First-principles data

HSE06@PBE gives an isolated sheet of BiSbTe₃ an ionization energy of 5.41 eV. PBE+D4 gives an isolated sheet of BiSbSeTe₂ (R3m) (3 monolayers) (remark: doubtful) an ionization energy of 4.92 eV. PBEsol gives the (112̄0) surface of Al₃AsNP (P3m1) (5.5 Å slab) an ionization energy of 5.24 eV. rVV10 predicts that an isolated sheet of ordered In₀.₅Ga₀.₅Se (R3m) (number of layers: 1) (remark: doubtful) has an ionization energy of 5.95 eV. SCAN predicts that the (112̄0) surface of ordered In₀.₅Al₀.₅Sb (R3m) (9.1 Å slab) has an ionization energy of 4.93 eV. r2SCAN gives an isolated sheet of Bi₂MnTe₄ an ionization energy of 5.10 eV. PBE gives the (100) surface of Al₃As₃Ga₂P₂ (Imm2) (4.0 Å slab) an ionization energy of 5.60 eV. PBEsol gives the (010) surface of LiN₃Na₂O₆ (Imm2) (10.3 Å slab) an ionization energy of 5.18 eV. PBEsol gives the (010) surface of CdMgO₄Zn₂ (Amm2) (7.9 Å slab) an ionization energy of 5.57 eV. r2SCAN gives the (100) surface of ordered Sn₀.₅Ge₀.₅O₂ (P4̄2₁m) (6.9 Å slab) an ionization energy of 8.37 eV. PBE predicts that a neutral S vacancy (site 2 of 3) in a sheet of SSeW (27-atom supercell) (remark: doubtful) has an ionization energy of 5.52 eV. PW91 predicts that the (010) surface of silica (SiO₂) (Pna2₁) (14.3 Å slab) has an ionization energy of 8.11 eV. Experiment gives SiO2 (amorphous) an ionisation energy of 9.4 eV.